Simulation summary

* Cr2Al intermetallic (space group P-3m1), (10-10)-oriented surface, d_slab = 14.1 Å: r2SCAN specific surface energy 3.51 J m-2
* SnZnSe2 (tin zinc selenide) (space group P6_3mc), two-dimensional structure, 3L: HISS (remark: doubtful) VBM depth below vacuum 7.03 eV